First-principles data

compound; symmetry; system; method; remark; surface energy γ [J m-2]; expt.
Ni₃AgSn₂Bi (010) surface; Cm; 4.2 Å film; DFT-HSE06; doubtful: it includes the strain energy of another functional's geometry; 0.88; -
Na₂LiPSe₄ (100) surface; I4̄; 14.2 Å film; PBEsol+D3(BJ); doubtful: it includes the strain energy of another functional's geometry; 0.41; -
Ag3Cu2Al3; R3m; (11-20) surface, 7.1 Å film; DFT-PBEsol; -; 1.20; -
CoNi; C2/m; (001) surface, 7.5 Å film; DFT-r2SCAN; doubtful: it includes the strain energy of another functional's geometry; 2.41; -
Rh₃Pt₇ (100) surface; C2/m; 6.9 Å film; DFT-HSE06; doubtful: it includes the strain energy of another functional's geometry; 2.01; -
NiSn (112̄0) surface; P6₃/mmc; 13.7 Å film; vdW-DF2; doubtful: it includes the strain energy of another functional's geometry; 0.89; -
Cs₂VOF₅ (100) surface; I4mm; 9.3 Å film; AM05; -; 0.13; -
SrSnO₃ (strontium stannate); Cmcm; (110) facet, 6.1 Å film; HISS; doubtful: it includes the strain energy of another functional's geometry; 1.15; -
Mg₂Zn₃SSe₄ (010) surface; Imm2; 8.1 Å film; r2SCAN+D3(BJ); doubtful: it includes the strain energy of another functional's geometry; 0.62; -
TaRuCu₂ (100) surface; I4/mmm; 3.6 Å film; N12; doubtful: it includes the strain energy of another functional's geometry; 2.24; -
RbAg₃Te₂ (110) surface; C2/m; 4.3 Å film; HISS+SOC; doubtful: it includes the strain energy of another functional's geometry; 0.25; -
La₅CoAu₂ (100) surface; Pbam; 9.0 Å film; MACE-MPA-0 (machine-learned potential); -; 0.48; -
SrRhCoSi₂ (100) surface; I4̄m2; 8.0 Å film; DFT-PBEsol; -; 1.63; -
Hf₂NbAl (010) surface; Cmcm; 4.9 Å film; DFT-PBEsol; -; 2.18; -
MnFe₂Co (110) surface; Pmm2; 10.2 Å film; MEAM (force field); -; 2.07; -
Pt₃Cu₄ (100) surface; C2/m; 5.2 Å film; PET-OMAD-S (machine-learned potential); -; 1.81; -
KBiTe₂ (112̄0) surface; R3̄m; 6.8 Å film; DFT-HSE06; -; 0.41; -
Nb₂NiAl₃ (101̄0) surface; P6₃/mmc; 4.4 Å film; PET-OMat-S (machine-learned potential); -; 1.91; -
ZrAu₂Ga (110) surface; Fm3̄m; 7.0 Å film; PET-MAD-S 1.6 (machine-learned potential); -; 1.21; -
Nb (niobium); Cccm; (001) facet, 21.6 Å film; DFT-PBEsol; -; 2.04; Nb (Im-3m): mean surface energy = 2.1 J/m² (high temperature, near melting point)
Mg₂ZnO₃ (100) surface; Cmc2₁; 14.7 Å film; SCAN; doubtful: it includes the strain energy of another functional's geometry; 1.57; -
BaSnS₃ (001) surface; Pnma; 7.3 Å film; DFT-r2SCAN; -; 0.62; -
InGaSb₂ (110) surface; Pmn2₁; 8.7 Å film; PET-MAD-S 1.6 (machine-learned potential); -; 0.65; -
ZrTaC (110) surface; C2/m; 6.1 Å film; DFT-HSE06; doubtful: it includes the strain energy of another functional's geometry; 2.96; -
TaRu₂ (001) surface; I4₁/amd; 12.0 Å film; HSEsol; doubtful: it includes the strain energy of another functional's geometry; 3.06; -
VSn2; I4/mcm; (101) surface, 10.3 Å film; DFT-r2SCAN; -; 0.93; -
TiNbAl (112̄0) surface; P6₃/mmc; 9.2 Å film; WC; doubtful: it includes the strain energy of another functional's geometry; 2.27; -
Mg₂RuGa (101̄0) surface; P6₃/mmc; 11.2 Å film; DFT-HSE06; doubtful: it includes the strain energy of another functional's geometry; 1.55; -
AgCu₂PSe₄ (100) surface; I4̄2m; 8.6 Å film; DFT (LDA); doubtful: it includes the strain energy of another functional's geometry; 0.63; -
GaAl₄P₄As (100) surface; Imm2; 3.9 Å film; N12-SX; doubtful: it includes the strain energy of another functional's geometry; 0.75; -
Ru4FeIr4; I4/mmm; (101) surface, 6.8 Å film; DFT-PBEsol; -; 3.46; -
Zr₅Zn (110) surface; P4/mmm; 8.9 Å film; HSEsol; doubtful: it includes the strain energy of another functional's geometry; 1.73; -